Calculated properties

- LiGaSeS [Cm]: HSEsol (remark: doubtful: it includes the strain energy of another functional's geometry) ΔH_mix relative to LiGaS2 (R3m) and LiGaSe2 (R3m) 5.027 meV/atom